Calculated properties

r²SCAN predicts that the (101) facet of tetragonal TiNiPt$_{6}$ intermetallic (space group P4/mmm) has a surface energy σ of 2.24 J/m².
r²SCAN gives the (31-1) facet of monoclinic O$_{10}$Sb$_{2}$Se$_{3}$ (space group C2/c) a surface energy σ of 0.23 J/m².
r²SCAN gives the (101) surface of Li2SnGeS4 (space group I-42m) (remark: may be polar) a surface energy σ of 0.64 J/m².
r²SCAN gives the (010) facet of monoclinic Ag$_{4}$Ge$_{2}$HgS$_{7}$ (space group Cc) (remark: perhaps lowered by a distortion) a surface energy σ of 0.37 J/m².
r2SCAN+rVV10 predicts that the (112) facet of tetragonal bismuth oxide (Bi$_{16}$O$_{25}$) (space group I-42m) (remark: perhaps lowered by a distortion) has a surface energy σ of 0.53 J/m².
r²SCAN gives the (10-10) facet of trigonal Tl$_{4}$V$_{2}$O$_{7}$ (thallium pyrovanadate) (space group P-3m1) a surface energy σ of 0.28 J/m².
PBEsol gives the (100) facet of cubic tantalum aluminum antimonide (Ta$_{6}$AlSb) (space group Pm-3) a surface energy σ of 2.35 J/m².
r²SCAN predicts that the (101) facet of orthorhombic Tm$_{6}$Ni$_{2}$Hg intermetallic (space group Immm) (ISPIN = 1) has a surface energy σ of 1.21 J/m².
r²SCAN predicts that the (100) surface of Fe2MnGa (space group I4/mmm) has a surface energy σ of 1.70 J/m².
r²SCAN gives the (100) surface of orthoferrite SmFeO3 (space group Pnma) a surface energy σ of 1.26 J/m².
r2SCAN+U gives the (2-1-11) facet of trigonal AsNiO$_{3}$ (space group P-31m) a surface energy σ of 0.84 J/m².
r²SCAN gives the (001) facet of tetragonal calcium manganese germanide (CaMnGe) (space group P4/nmm) a surface energy σ of 0.52 J/m².
r²SCAN gives the (111) facet of B31 rhodium monogermanide a surface energy σ of 1.56 J/m².
r2SCAN+rVV10 gives the (001) surface of chalcopyrite CdGeP2 (space group I-42d) a surface energy σ of 0.97 J/m².
r²SCAN gives the (10-11) facet of hexagonal lanthanum iron hydride (LaFe$_{2}$H$_{6}$) (space group P6/mmm) a surface energy σ of 0.86 J/m².
r²SCAN gives the (01-12) facet of trigonal iron germanide (Fe$_{2}$Ge) (space group P-3m1) a surface energy σ of 1.15 J/m².
r²SCAN gives the (10-17) facet of rhombohedral magnesium iron platinum oxide (Mg$_{2}$FePtO$_{6}$) (space group R3) a surface energy σ of 1.21 J/m².
r²SCAN predicts that the (105) facet of tetragonal Co$_{4}$Pd$_{3}$ intermetallic (space group I4/mmm) has a surface energy σ of 1.87 J/m².
r²SCAN predicts that the (10-11) facet of hexagonal Na$_{2}$S (sodium monosulfide) (space group P6$_{3}$/mmc) (remark: perhaps lowered by a distortion) has a surface energy σ of 0.35 J/m².
r²SCAN gives the (312) facet of orthorhombic zinc beryllium telluride (ZnBe$_{2}$Te$_{3}$) (space group Imm2) a surface energy σ of 0.39 J/m².
r²SCAN gives the (100) surface of YBO3 (space group Cmcm) a surface energy σ of 0.81 J/m².
r2SCAN+rVV10 predicts that the (11-20) facet of hexagonal RbMgI$_{3}$ (rubidium magnesium triiodide) (space group P6$_{3}$/mmc) has a surface energy σ of 0.18 J/m².
r2SCAN+rVV10 gives the (010) facet of orthorhombic barium titanium sulfide (Ba$_{2}$TiS$_{4}$) (space group Pnma) a surface energy σ of 0.48 J/m².
r²SCAN predicts that the (001) facet of tetragonal indium tin telluride (InSn$_{3}$Te$_{4}$) (space group P4/mmm) has a surface energy σ of 0.21 J/m².